First-principles data

| formula | space group | case | theory | remark | result |
|---|---|---|---|---|---|
| non-crystalline In–Ga–Zn oxide with [In]:[Ga]:[Zn] = 10:1:1 | - | O atom (bonded to 4 In; 3.33 Å from the defect) at interstitial H (charge -1; as a hydroxyl; nearest metals Ga at 2.4 Å, In at 2.4 Å, Zn at 2.6 Å, In at 2.8 Å and In at 3.1 Å) | LAK on r2SCAN geometries | such values missed their lab check; a learned potential made the glass; metals trap two of the electrons, and in HSE06 such forms are almost never as stable as charge +1; includes a lasting rearrangement of the glass | quadrupole coupling C_Q of ¹⁷O 1.49 MHz |
| H-covered 4H-SiC(000-1) | - | reaction AlCH3(g) + H* → AlH(CH3)* (insertion in a surface bond) at a surface C atom, 0.98 nm² cell | RPBE//r2SCAN+rVV10 | not checked against measurements | activation barrier (from the adsorbed state) 1.89 eV; transition-state energy (relative to the separated reactants) 2.02 eV; reverse barrier 3.07 eV; overall barrier (largest rise from any state to a later one) 2.02 eV |
| an isolated pair of neutral Cu and In atoms | - | lowest electronic state found, classical scattering by the repulsive part of the potential, In striking Cu at rest, by laboratory energy | scalar-relativistic r2SCAN | not checked against measurements | nuclear stopping cross section (at 281 eV) 562 eV Å²; nuclear stopping cross section (at 842 eV) 1070 eV Å²; nuclear stopping cross section (at 2807 eV) 1930 eV Å²; nuclear stopping cross section (at 8421 eV) 3100 eV Å² |
| gaseous NiCl2(PH3) | - | - | ωB97M-V//PBE0-D3(BJ) | a ground state's spin is unsure | ground-state spin multiplicity 3 |
| CH3CCHC(CH2)O adsorbed on the Co/Si termination of CoSi(100) | - | - | rev-vdW-DF2 | - | net Bader charge on the adsorbate -1.62 e; work function change on adsorption (one adsorbate per 1.17 nm²) -0.34 eV; highest harmonic wavenumber of the adsorbate 3062 cm-1 |
| MnP-type palladium monosilicide | Pnma | r2SCAN structure, axes b < a < c | HSE | - | ballistic conductance per area (across the (001) plane) 0.456 ×10¹⁵ S/m²; ballistic conductance per area (across the (100) plane) 0.614 ×10¹⁵ S/m²; ballistic conductance per area (across the (010) plane) 0.505 ×10¹⁵ S/m²; ballistic conductance per area (across the (110) plane) 0.550 ×10¹⁵ S/m²; ballistic conductance per area (across the (101) plane) 0.583 ×10¹⁵ S/m²; ballistic conductance per area (across the (011) plane) 0.509 ×10¹⁵ S/m² |
| La-doped wurtzite Al0.75Sc0.25N with La on 8.33% of cation sites | - | (0001) film at +1% biaxial strain, one quasi-random Al32Sc12La4N48 cell | r²SCAN | the same calculation in r2SCAN+rVV10 missed its lab check | optical permittivity perpendicular to c 5.26; optical permittivity along c 5.41 |
| an N vacancy near the interface of Si3N4 on the polar faces of GaN | - | 5.3 Å into the amorphous Si3N4 from interface 2, the N face, (000-1), of GaN against Si3N4, at a site bonded to 3 Si | HISS | one site in one model; includes a wider rearrangement of the stack; the defect moves or rebonds away from this site; not converged with the cell's size; the same calculation in HSE06 missed its lab check | effective correlation energy U (charge +2) -0.91 eV |
| Mo_4 on the α-cristobalite SiO2(101) surface, surface F concentration 4.9 nm⁻² | - | lowest form found, unreacted with the surface | rev-vdW-DF2 | the same calculation in r2SCAN+rVV10 missed its lab check; rests on an intact structure that is metastable against reacting with the surface; a cluster reacted with the surface in this method; the flat form isn't level | binding energy per atom against isolated adatoms (positive if bound) 3.15 eV; energy per atom relative to the bulk metal 3.42 eV; binding energy per atom against free atoms (positive if bound) 3.34 eV; energy to split into adsorbed clusters of 2 and 2 atoms 3.85 eV |
| slab model of the orthorhombic Pca21 ZrO2 (101) surface (free-standing, 8 cation layers) | - | polar axis c, in-plane lattice relaxed, with areas as cut, bare, faces named by its polarization as cut | HSE06 on r2SCAN+rVV10 geometries | not checked against measurements | energy of the crystal that it was cut from relative to the bulk monoclinic (P21/c) phase 62.7 meV per cation |
| hydroxylated monoclinic HfO2(-111) surface (2.3 terminal OH/nm², 2.3 bridging OH/nm²) | - | N atom (in C9H17HfN2O3; bonded to 2 C and Hf, and to Hf of the surface; one of 2 alike) of the adsorbed product of the step O-Hf(C5H5)(NMe2)2* + O3 → O-Hf(C5H5)(NMe2)(NMeCH2-OOOH)* (earlier: HfCp(NMe2)3 binds at O-H and loses NMe2 as HNMe2), coverage 0.76 per nm² | r2SCAN ΔSCF on r2SCAN+rVV10 geometries | its lab check passed, but had no case like this; the product may have lower forms | core-level N 1s binding energy (from the vacuum level of the adsorbate-free surface, calibrated to one measured line) 403.18 eV |
| InF3(s) | R-3c | etch reaction InF3(s) + HCOOH(g) → InF2(HCOO)(g) + HF(g) | RPBE//r2SCAN+rVV10 | only r2SCAN+rVV10 has a lab check's verdict | overall reaction energy per atom removed 1.52 eV |
| gaseous ReO2Cl⁻ | - | doublet, anion of: chlorodioxorhenium | ωB97X-D3(BJ) | - | Re-O distance (center to ligand) 1.712 Å; Re-Cl distance 2.308 Å; Cl-Re-O angle 118 degrees; O-Re-O angle 124 degrees |
| gas-phase dissociation n-C3F7⁺ → C2F4⁺ + CF3 | - | parent molecule: heptafluoropropyl radical | ωB97M-V//ωB97X-D3(BJ) | not checked against measurements | dissociation energy at 0 K 2.53 eV |
| the aqueous cleavage of the Ga-As bond of Ga(OH)2(H2O)-AsH2 (a cluster model of GaAs) by acid hydrolysis with H3O⁺ | - | 4 further explicit waters, etchant at 1 mol/L, hydrolysis | ωB97M-V/C-PCM//B3LYP-D4 | this method missed its lab check; the metal has fewer neighbors than in many solids, so may react far more easily than its film; the metal may hold too few waters; ωB97M-V's barriers on metals are below measured ones | Gibbs energy barrier at 25 °C (largest rise from the reactants or any minimum reached first) 92.7 kJ/mol; log10 of the Eyring rate per bond in s⁻¹ (25 °C, 1 mol/L of etchant) -3.5 |
| the reaction Ti(N(CH3)2)4* → Ti(N(CH3)2)3* + N(CH3)2* on Al-terminated γ-TiAl(110) | - | - | rev-vdW-DF2 | - | Ti-N distance in the transition state (breaking bond) 2.98 Å; magnitude of the transition state's imaginary frequency (rigid slab) 25 cm-1; net Bader charge on the adsorbate in the transition state -0.93 e; zero-point correction to the forward barrier -0.01 eV |
| zinc selenide (ZnSe) | - | Ge at the Zn position, with the pure elements as reservoirs | rev-vdW-DF2 with HSE06 band edges | not checked against measurements | formation energy with Fermi level in mid gap 1.95 eV; most stable charge with Fermi level in mid gap 0.00 e |
| CF3⁺ + CH2⁻ channel in the electron-impact ion-pair dissociation of gas-phase CF3CH2 | - | parent molecule: 2,2,2-trifluoroethyl radical | PBE0-D3(BJ)//ωB97X-D3(BJ) | not checked against measurements | thermochemical threshold energy at 0 K 13.03 eV |
| CoSi2 | Fm-3m | (210) surface, outer planes as cut: Si2/Co/Si2/Co at depths of 0.0/0.6/1.2/1.8 Å | r2SCAN+rVV10//rev-vdW-DF2 | not checked against measurements | surface energy (at mid-range chemical potentials) 2.24 J/m2 |
| wurtzite GaN with substitutional Mg on 6.25% of cations, charge-compensated by N vacancies on 2.08% of the N sublattice | - | stress-free, one quasi-random Ga45Mg3N47 cell, uniform polarization reversal through the layered hexagonal structure | DFT-LDA | not checked against measurements | switching barrier 416.0 meV per formula unit; energy of the reversed state relative to the start, with the dopants left in place -0.1 meV per formula unit |
| β-phase Si3N4(0001) with surface group densities of 6.0 nm⁻² (NH2) and 6.0 nm⁻² (NH) | - | reaction N-H* + Si2H6 → N-SiH3* + SiH4 (first ligand exchange), 1.50 nm² cell | rev-vdW-DF2//r2SCAN+rVV10 | not checked against measurements | adsorption energy before reaction (negative if bound) -0.26 eV; reaction energy (from the separated reactants to the separated products) -0.66 eV; reaction energy (from the separated reactants to the adsorbed products, before desorption) -0.83 eV; desorption energy of the gaseous product 0.16 eV |
| clean Ru(0001) | - | reaction Ru(tmm)(CO)3 → C7H5O3Ru* + H* (by C-H scission; Ru(tmm)(CO)3 = tricarbonyl(trimethylenemethane)ruthenium) at a full inhibitor layer of pivalic acid (bound by tBuCOOH → C5H9O2* + ½ H2; 3.8 per nm²), less one molecule per cell,, 1.57 nm² cell | r2SCAN+rVV10 | not checked against measurements; the inhibitors move aside, over an unknown barrier; the top may be a constrained point on the way into the layer | transition-state energy (relative to the separated reactants) -0.14 eV; shift of the transition-state energy by the inhibitor (inhibited less uninhibited surface, each at its best site) 3.49 eV |
| the reaction Al(C2H5)3* → Al(C2H5)2* + C2H5* on Al-terminated θ-CuAl2(001) precovered with 1.1 acac per nm² | - | 1.83 nm² cell, acac: acetylacetonate | r2SCAN+rVV10//rev-vdW-DF2 | the same calculation in rev-vdW-DF2 missed its lab check on clean surfaces' barriers; the clean surface's cell may differ in width | energy of the transition state less that on the clean surface, both relative to the gas 0.07 eV |
| atomic O adsorbed on hydroxylated α-Al2O3(1-102), with 4.1 terminal OH and 4.1 bridging OH per nm² | - | coverage 0.82 per nm² | HSE06-D3//r2SCAN+rVV10 | not checked against measurements; a bond of the surface opens | adsorption energy (negative if bound) -2.31 eV; adsorption energy (against half a free O2 molecule) 0.40 eV |
| elementary step SiHI3* → SiI3* + H* at the Ni/Si-terminated (111) surface of NiSi | - | - | RPBE//rev-vdW-DF2 | not checked against measurements | reaction energy (each species adsorbed separately) -1.31 eV |
| perovskite SrTiO3 with 1 Sc and 1 Nb both substituting for Ti per 4 formula units | - | lowest arrangement found, stress-free, space group P1 | r2SCAN+rVV10 | not checked against measurements | mean bond length of Sr 2.733 Å; shortest bond of Sr 2.555 Å; effective coordination number of Sr 10.5; largest displacement of Sr from its ideal site 0.10 Å; mean bond length of Ti 1.954 Å; shortest bond of Ti 1.892 Å |
| a-InGaZnO4 (cooling rate 3 K/ps) | - | Ga atom (bonded to 4 O; 3.85 Å from the defect) at interstitial H (charge -1; as H on metal; nearest metals Zn at 1.8 Å, Zn at 2.0 Å, Ga at 2.0 Å, Ga at 2.8 Å and Zn at 3.1 Å) | LAK on r2SCAN geometries | such values missed their lab check; a learned potential made the glass; usually not the lowest form at this charge | quadrupole coupling C_Q of ⁷¹Ga 11.9 MHz |
| ordered PbZr0.5Ti0.5O3 | R3m | Bi at the Pb position, on the 3a site with 9 O neighbours at a mean 2.77 Å | r2SCAN with HSE06 band edges + a polaron self-interaction correction | spin-orbit coupling matters here, and is left out; a lower state may be missing; the carriers may be the host's own; a charge may not be stable; the host's gap is unsure; this method missed its lab check | transition level above valence band (0/-1) 3.51 eV; transition level below conduction band (0/-1) 0.37 eV |
| H_S defect in a free-standing 1T-ZrS2 monolayer | - | - | rev-vdW-DF2 | depends on the cell's size; a lower bound, as the guest's own compounds aren't counted; not checked against measurements | formation energy when neutral (Zr-rich, with H from H2 gas) -0.16 eV; formation energy when neutral (S-rich, with H from H2 gas) 2.19 eV |
| gas-phase reaction Pb(OiPr)4 → Pb(OiPr)3 + OiPr | - | - | ωB97M(2)//PBE0-D3(BJ) | not checked against measurements | bond dissociation enthalpy at 298 K 215.6 kJ/mol |
| aluminum (Al) | Fm-3m | defect pair of copper and off-center sulfur, each replacing one aluminum atom,, 108-site supercell, 2.34 Å apart, on lattice sites 2.82 Å apart, sharing no host neighbours, S beside 4 Al | r²SCAN | this method missed its lab check on indium's pairs in Cu and Ag; may include binding to the vacancy beside S; may not be converged with the k-mesh | binding energy (positive if they attract) 0.121 eV |
| clean (10-10)-oriented slab of wurtzite ZnO | - | reaction Zn(acnac)* + Hacnac(g) → Zn(acnac)2* + H* (on O) (acnac = 4-iminopent-2-en-2-olate) at a top Zn atom (originally bonded to 3 O), 1.34 nm² cell | r2SCAN+rVV10 | not checked against measurements; a state may be metastable; crowded by its periodic images | reaction energy of the ligand's uptake -2.00 eV |